Computed values

| Compound | Case | Method | Ground-state q_Bader(Ge) [e] | Bader charge of Ge with the core hole (hole charge included) [e] |
|---|---|---|---|---|
| unpassivated germanium (100) in the p(2×2) tilted-dimer structure | surface Ge atom (bonded to 3 Ge, and to C of the adsorbate; 0.4 Å below the adsorbate-free surface's top heavy atom) beside intact adsorbed hexafluorobutadiene, adsorbed at an areal density of 0.78/nm² | r2SCAN on r2SCAN+rVV10 geometries | 0.27 | -0.01 |